DFT results

HSE06 hybrid DFT run on hcp Al, substitutional Ge dopant (Ge_{Al}), 1.39% Ge substitution (remark: doubtful) finished: DOS within ~0.4 eV of E_F = 0.428 states/eV per atom
DFT-LDA run on MoAs2 [C2/m], Ca substituting for Mo, 16.7% Ca finished: DOS within ~0.4 eV of E_F = 0.376 states/eV per atom